First-principles data

Calculations on a Zn atom (in HOZn; bonded to O, and to 3 O of the surface) of the adsorbed product of the step O-ZnEt* + H2O → O-Zn(OH)* + C2H6 (earlier: ZnEt2 binds at O-H and loses Et as C2H6) on non-crystalline InGaZnO$_4$ carrying 6.9 OH per nm² of surface (coverage 0.86 per nm²) with PBEsol ΔSCF on r²SCAN+rVV10 geometries (remark: its lab check passed, but had no case like this; one small patch, and a learned potential made the glass; the surface is metastable, as it has a lower form; the product may have lower forms) yield a Zn 2p3/2 BE shift from the substrate signal of 0.96 eV.
Calculations on a vacancy–manganese defect pair (V$_{\mathrm{Cu}}$–Mn$_{\mathrm{Cu}}$) in cubic copper (Fm$\bar{3}$m, cubic) (in the lowest form on its migration path) with DFT-PBEsol (remark: a rival form or path lies close; this method missed its lab check) yield an algebraically smallest eigenvalue of P$_{ij}$, the elastic dipole tensor (positive if the crystal expands) of -2.5 eV, an intermediate eigenvalue of the elastic dipole tensor (positive for lattice expansion) of -1.7 eV and a highest principal component of the elastic dipole tensor, P$_{max}$ (positive for expansion of the host) of -1.1 eV.
With r²SCAN + T-matrix and Boltzmann transport, we obtain for substitutional oxygen (O$_{\mathrm{C}}$) in cubic carbon (Fd$\bar{3}$m, cubic) (neutral, 2 unpaired electrons) (remark: this method missed its lab check; leaves out scattering by the defect's spin or reorientation) a critical defect concentration for a 10% drop in κ$_L$ at 300 K of 2.3e+18 cm⁻³ and a critical defect concentration for a 50% drop in κ$_L$ at 300 K of 3.4e+19 cm⁻³.
Calculations on a free-standing (211) film of 5 cation layers cut from antipolar orthorhombic (Pbca) Hf0.5Zr0.5O2 (indexed on a 10.0 × 5.2 × 5.1 Å cell, Hf and Zr in alternate planes, with 4 H2O taken up on each face per 90 Å² cell) with r²SCAN+rVV10 (remark: not checked against measurements; sensitive to the arrangement of H) yield an absolute vacuum-level difference between the two surfaces of 0.37 eV and a shift in bulk-based ionization potential from the bare-slab value (averaged over both surfaces) of -0.88 eV.
With B2GP-PLYP-D3(BJ)//ωB97X-D3(BJ), we obtain for gaseous Zr(NMe2)(OH) (name: (dimethylamido)(hydroxo)zirconium) (remark: not checked against measurements; spin-contaminated) a vertical detachment energy of the anion of 0.52 eV.
With rev-vdW-DF2, we obtain for SiH3N(C(CH3)(NCH(CH3)2))(CH(CH3)2) adsorbed on Co(0001) (remark: this method missed its lab check; some starts fell apart, so it may be short-lived) an energy of adsorption (negative = exothermic) of -0.52 eV and a formation energy referenced to gas-phase CH$_4$, NH$_3$, SiH$_4$ and H$_2$ of 5.95 eV.
Calculations on the appearance of H⁺ from gaseous TaHCl$_4$ under electron impact (co-products: TaCl$_4$ + 2 e⁻) with PBE0-D3(BJ)//ωB97X-D3(BJ) (remark: not checked against measurements) yield an E$_{th}$ (thermochemical, 0 K) of 16.03 eV.
Calculations on surface decomposition of SiBrI* to SiI* + Br* on the Si termination of TaSi$_2$(10$\bar{1}$2) with RPBE//rev-vdW-DF2 yield a forward barrier E$_a$,fwd, referenced to the adsorbed reactant of 0.21 eV.
With PBEsol at r²SCAN's lattice, we obtain for a hydrogen–yttrium defect pair (H$_{\mathrm{i}}$–Y$_{\mathrm{Hf}}$) in baddeleyite-type hafnium dioxide (charge 0, C1 symmetry) a hydrogen–oxygen bond distance in the defect center of 0.997 Å and a H...O separation between the hydrogen of the defect and the closest acceptor it points towards of 1.828 Å.
With B2GP-PLYP-D3(BJ)//ωB97X-D3(BJ), we obtain for the gas-phase ion-pair formation e⁻ + SbO2(OH) → SbO(OH)⁺ + O⁻ + e⁻ (remark: not checked against measurements) an E$_{th}$ (thermochemical, 0 K) of 10.69 eV.
Calculations on dissociative electron attachment to gas-phase GeH yielding H⁻ and Ge with B2GP-PLYP-D3(BJ)//ωB97X-D3(BJ) (remark: not checked against measurements; an atom's spin-orbit lowering may be too small) yield an E$_{th}$ (thermochemical, 0 K) of 2.23 eV.
Calculations on an O atom (of a hydroxyl; neighbours Ga at 1.95 Å (which has 4 O), In at 2.40 Å (6 O), In at 2.58 Å (6 O); H at 0.989 Å; 0.99 Å from the defect) at interstitial H (charge -1; as a hydroxyl; nearest metals Ga at 2.4 Å, In at 2.8 Å, In at 3.0 Å, In at 3.1 Å and In at 3.1 Å) in amorphous mixed oxide of indium, gallium and zinc in the atomic proportions 10:1:1 with DFT-r2SCAN (remark: not checked against measurements; a learned potential made the glass; metals trap two of the electrons, and in HSE06 such forms are almost never as stable as charge +1; includes a lasting rearrangement of the glass; without the cell's charged background, about 0.2 eV higher per unit of positive charge; with the core hole its sign may differ) yield a ΔE$_B$(O 1s, initial state) with respect to the pristine-film O average of 0.67 eV and an initial-state O 1s core-level binding energy shift relative to the same atom in the defect-free structure of 0.37 eV.
Calculations on the ligand transfer O* + CCl4 → O-CCl3* + Cl*, which hands Cl to a top Al atom (originally bonded to 3 O) on bare (0001) face of alpha-phase Al$_2$O$_3$ (1.37 nm² cell) with rev-vdW-DF2//r²SCAN+rVV10 (remark: not checked against measurements; the saddle may be that of another motion) yield an intrinsic activation energy (relative to the adsorbed reactant) of 0.41 eV, a TS energy relative to separated reactants of -0.22 eV and an overall barrier (largest rise from any state to a later one) of 0.41 eV.
Calculations on the reaction O-MoCl4* + SiH4 → O-MoHCl3* + SiH3Cl (ligand swap with a co-reactant; following O-H* + MoCl5 → O-MoCl4* + HCl; the grafted Mo is bonded to one O of the surface) on α-cristobalite SiO2(101) with 4.9 single silanols per nm² (1.63 nm² cell) with HSE06-D3(BJ)//r²SCAN+rVV10 with a ωB97M-V cluster correction (remark: not checked against measurements) yield a reactant adsorption energy (negative if bound) of -0.18 eV, a reaction energy with both reactants and products at infinite separation of -0.14 eV, a reaction energy excluding product desorption (separated reactants to adsorbed products) of -0.59 eV and a ΔE$_{des}$ of the gaseous product of 0.45 eV.
Calculations on the reaction AlH(acac)* → Al(acac)* + H* on Ru(0001) (acac: acetylacetonate) with r²SCAN+rVV10//rev-vdW-DF2 (remark: this method puts whole depositions too far uphill) yield a ΔE$_{rxn}$ (species adsorbed separately) of -0.22 eV.
Calculations on the initial uptake of AlCl3 with no inhibitor on pair of bare Cu(111) and, as its reference, amorphous SiO$_2$ with 4.1 OH/nm² (precursor at 10 Pa) with transition-state theory on optB88-vdW//r²SCAN+rVV10 (no better than guessing on published processes) (remark: r2SCAN+rVV10 missed its lab check on sticking probabilities; first steps on ideal surfaces, not a film's selectivity; one patch of a glass that a learned potential made; the limits are for a further step that takes 1 s or no time; the reference surface relaxed to a lower form; the slab has a lower form; this approach missed its lab check on selectivity; uptake on Cu(111) may be too high; uptake on SiO2 may be too high) yield a lower bound on log10 of the ratio of uptake rates, Cu(111) to SiO$_2$, at 150 °C of -3.8, a lower bound on log10 of the ratio of uptake rates, Cu(111) to SiO$_2$, at 250 °C of -6.1, a lower bound on log10 of the ratio of uptake rates, Cu(111) to SiO$_2$, at 350 °C of -7.6, an upper bound for the uptake rate on Cu(111) relative to that on SiO$_2$, as log10, at 150 °C of 0.0, an upper bound for the uptake rate on Cu(111) relative to that on SiO$_2$, as log10, at 250 °C of 0.0 and an upper bound for the uptake rate on Cu(111) relative to that on SiO$_2$, as log10, at 350 °C of 0.0.
With RPBE//rev-vdW-DF2, we obtain for MoOI$_2$* → MoOI* + I* on the Si-terminated (10$\bar{1}$1) surface of hexagonal MoSi$_2$ (remark: the barrier may be too low, as DFT didn't follow the whole path) a forward barrier E$_a$,fwd, referenced to the adsorbed reactant of 0.58 eV.
With LDA on r²SCAN+rVV10 geometries, we obtain for the 6-cation-layer α-Ga$_2$O$_3$(0001) slab (corundum, R$\bar{3}$c) in vacuum (indexed on a 5.0 × 5.0 × 13.4 Å cell, with 1 HF taken up on each face per 22 Å² cell) (remark: not checked against measurements) a surface formation energy (mean of both faces, relative to the crystal and free HF at 0 K) of 0.14 J/m2, an energy relative to the bulk β (C2/m) phase and free HF at 0 K of 24.5 meV per cation, an energy of the crystal that it was cut from relative to the bulk β (C2/m) phase of -6.1 meV per cation and a total-energy change on adsorption per HF added to the pristine slab (negative if stabilizing) of -1.558 eV.
Calculations on the B + Na system (two neutral atoms in free space) (lowest electronic state found, relative to the separate atoms) with scalar-relativistic ωB97M-V (remark: not checked against measurements) yield an energy relative to the separated atoms at R = 0.25 Å of 885.4 eV, an energy relative to the separated atoms at R = 0.3 Å of 627.9 eV, an energy relative to the separated atoms at R = 0.35 Å of 455.3 eV, an energy relative to the separated atoms at R = 0.4 Å of 331.9 eV, an energy relative to the separated atoms at R = 0.45 Å of 243.3 eV and an energy relative to the separated atoms at R = 0.5 Å of 179.8 eV.
With r²SCAN ΔSCF on HSE06 geometries, we obtain for a Zr atom (bonded to 7 O at 2.02 to 2.28 Å; 3.0 Å from the defect's centre; 3.2 Å into the amorphous ZrO2 from the interface) at an O vacancy (charge +2; 1.7 Å into the amorphous ZrO2 from the interface) in a stack of ZrO$_2$ on Al$_2$O$_3$ (both amorphous) (remark: atoms' shifts narrowly missed their lab check; one small model of the interface; includes a wider rearrangement of the stack) a ΔBE (Zr 3d, same atom, with defect minus without) of 0.37 eV.
With optB88-vdW//rev-vdW-DF2, we obtain for O2 adsorbed on Ni(111) (remark: the same calculation in rev-vdW-DF2 missed its lab check on binding energies) a Gibbs free energy change on adsorption (harmonic) at 200 °C and 10 Pa of -0.52 eV, a Gibbs free energy change on adsorption (harmonic) at 300 °C and 10 Pa of -0.28 eV and a Gibbs free energy change on adsorption (harmonic) at 400 °C and 10 Pa of -0.04 eV.
With PBE0-D3(BJ), we obtain for the gas-phase reaction In(NiPr2)3 → In(NHiPr)(NiPr2)2 + propene a size of the imaginary frequency along the reaction coordinate at the transition state of 1157 cm⁻¹, a d$_{TS}$(C-H), breaking bond of 1.642 Å, a d$_{TS}$(N-C), breaking bond of 1.562 Å and a TS N-H bond distance (bond being made) of 1.161 Å.
Calculations on tetragonal (P42/nmc) ZrO2 with Ca on 6.25% of the cation sites and compensating vacancies on 3.12% of the O sites (stress-free, one quasi-random Zr30Ca2O62 cell) with DFT-HSE06 (remark: the same calculation in r2SCAN+rVV10 missed its lab check; the tetragonal cell is distorted, and is tetragonal only on average; the cell is held, and may deform if free; functionals disagree widely) yield a mean static relative permittivity at constant strain of 33.5, a minimum principal value of the static relative permittivity tensor at fixed strain of 25.2, a second-largest principal static permittivity at constant strain of 34.5 and a maximum principal value of the clamped static dielectric tensor (constant strain) of 40.8.
With HSE06 (partly with r²SCAN force constants) + T-matrix and Boltzmann transport, we obtain for Au on In's site in bixbyite In2O3 (Ia-3) (S6-symmetric In site, charge +2, no free-carrier scattering, 1e20 defects/cm³) (remark: the same calculation in r2SCAN missed its lab check on dopants that give free carriers; the defect's scattering is probably a little low) a relative lowering of the 300 K lattice thermal conductivity of 8.5 % and a defect-induced thermal resistivity at 300 K of 7.3 m K/kW.